Compound, Theory, Remark, Result
one Ag adatom at the triangular-microfaceted B step of the Hf(0001) surface, transition-state theory on RPBE with PBEsol's prefactor, "the same calculation in r2SCAN+rVV10 missed its lab check on barriers; only a scale, as the barrier is under 3 kT", single-path rate of terrace migration by hopping at 100 °C 6.8e+10 s⁻¹; single-path rate of terrace migration by hopping at 250 °C 1.6e+11 s⁻¹; single-path rate of terrace migration by hopping at 400 °C 2.6e+11 s⁻¹
a single Mo adatom at an A step (with a square microfacet) of Au(111), transition-state theory on PBEsol with r2SCAN+rVV10's prefactor, "the same calculation in r2SCAN+rVV10 missed its lab check on barriers; the adatom is metastable, as it's lower once it enters or rearranges the surface", single-path rate of terrace migration by hopping at 25 °C 2.3e+10 s⁻¹; single-path rate of terrace migration by hopping at 100 °C 5.3e+10 s⁻¹
one Mg adatom at the triangular-microfaceted B step of the Pd(111) surface, transition-state theory on RPBE with PBEsol's prefactor, "the same calculation in r2SCAN+rVV10 missed its lab check on barriers; the slab's magnetism may be an artefact; only a scale, as the barrier is under 3 kT", single-path rate of terrace migration by hopping at 100 °C 2.4e+11 s⁻¹; single-path rate of terrace migration by hopping at 250 °C 4.9e+11 s⁻¹; single-path rate of terrace migration by hopping at 400 °C 7.3e+11 s⁻¹